DFT results

According to PET-MAD-S 1.6 (machine-learned potential), Nb2Ru4LiIn in P4/mmm has an alloy formation enthalpy from the Fm-3m parent compounds NbRu2Li and NbRu2In of -10.96 meV per atom.